{"compound": "AuAg₃In₂", "space_group": "No. 187", "method": "PBE+D3", "computed band gap E_g [eV]": 0.0}
{"compound": "ordered Hf₀.₅Zr₀.₅GeO₄", "space_group": "No. 82", "system": "+2.25% biaxial strain parallel to (100)", "method": "DFT-PBEsol", "computed band gap E_g [eV]": 3.8}
{"compound": "hexagonal perovskite rubidium nickel chloride", "system": "-2% biaxial strain parallel to (0001)", "method": "hybrid DFT (HSE06)", "computed band gap E_g [eV]": 3.9}
{"compound": "Hf₃NbTi₂N₆", "space_group": "No. 12", "method": "optB88-vdW", "computed band gap E_g [eV]": 0.0}
{"compound": "Ga5As4Sb", "space_group": "Cm", "system": "+3% uniaxial strain along [010], other dimensions held", "method": "DFT-PBEsol", "remark": "doubtful: the gap is so narrow that the bands may be crossed or inverted", "computed band gap E_g [eV]": 0.1}
{"compound": "RuIrNiSi₆", "space_group": "No. 107", "system": "pressurized to 4.5 GPa", "method": "DFT (r2SCAN)", "computed band gap E_g [eV]": 0.0}
{"compound": "gallium nitride (GaN)", "space_group": "No. 194", "method": "GW (G0W0@PBE)", "computed band gap E_g [eV]": 1.9, "expt.": "GaN (phase not stated): band gap 3.4 eV (direct, approximate)"}
{"compound": "rubidium fluoride (RbF)", "system": "ultrathin sheet", "method": "hybrid DFT (HSE06)", "computed band gap E_g [eV]": 6.2}
{"compound": "Sr₂HgP₂", "space_group": "No. 72", "method": "hybrid DFT (HSE06)", "computed band gap E_g [eV]": 1.0}
{"compound": "Hf₂ZrS₃Se₃", "system": "ultrathin sheet", "method": "HSE06@PBE", "computed band gap E_g [eV]": 1.5}
{"compound": "YGa₂N₃", "space_group": "No. 164", "method": "HSE03", "computed band gap E_g [eV]": 2.0}
{"compound": "SrPbTiSnO₆", "space_group": "No. 25", "method": "HSE03", "computed band gap E_g [eV]": 3.9}
{"compound": "PbBi₂TiO₆", "space_group": "No. 146", "method": "PBE0", "computed band gap E_g [eV]": 3.7}
{"compound": "Fe3Co4PtPd4", "space_group": "Pmm2", "method": "vdW-DF2", "computed band gap E_g [eV]": 0.0}
{"compound": "ordered Sc₀.₅In₀.₅N", "space_group": "No. 156", "system": "(0001) in-plane biaxial strain of +3.6%, no out-of-plane cell relaxation", "method": "SCAN", "computed band gap E_g [eV]": 1.3}
{"compound": "Ag₂InSn", "space_group": "No. 187", "method": "DFT-PBEsol", "computed band gap E_g [eV]": 0.0}
{"compound": "thortveitite-type indium germanate", "space_group": "No. 12", "system": "+2% strain applied along the [010] axis", "method": "GW (G0W0@PBE)", "computed band gap E_g [eV]": 3.6, "expt.": "unstrained In2Ge2O7 (C2/m): band gap 4.43 eV"}
{"compound": "HfPtS₄", "space_group": "No. 10", "system": "+0.8% biaxial strain parallel to (100)", "method": "HSE06@PBE", "computed band gap E_g [eV]": 1.3}
{"compound": "PHF₂", "space_group": "No. 19", "system": "(001) in-plane biaxial strain of -2.25%, no out-of-plane cell relaxation", "method": "HSE06@PBE", "computed band gap E_g [eV]": 4.0}
{"compound": "TlNiSb₂", "space_group": "No. 115", "method": "DFT-PBE", "computed band gap E_g [eV]": 0.0}
{"compound": "CuPt-ordered In₀.₅Ga₀.₅Sb", "space_group": "No. 160", "system": "-2% strain applied along the [112̄0] axis", "method": "HSE06+SOC", "remark": "doubtful: the gap is so narrow that the bands may be crossed or inverted", "computed band gap E_g [eV]": 0.1, "expt.": "unstrained In0.5Ga0.5Sb (alloy, F-43m): band gap 0.34 eV"}
{"compound": "ordered ZnS₀.₈₇₅Se₀.₁₂₅", "space_group": "No. 6", "system": "+1.5% strain applied along the [010] axis", "method": "HSE06@PBE", "computed band gap E_g [eV]": 2.9}
{"compound": "Sr₂HgB₂O₆", "space_group": "No. 166", "system": "-2% biaxial strain parallel to (0001)", "method": "HSE06@PBE", "computed band gap E_g [eV]": 3.1}
{"compound": "AgNiF₄", "space_group": "No. 65", "method": "PBE+U", "computed band gap E_g [eV]": 0.0}